Simulation summary

HfZrTa4Mo2C6 (space group Pm) was studied in r2SCAN meta-GGA, where its volume equals 12.4 Å³ per atom.
Ge substituting for Si in Cu2HgSiS3Te (space group Cm) (1 in 4) was studied in HSE06 hybrid DFT, where its substitution energy equals 0.72 eV.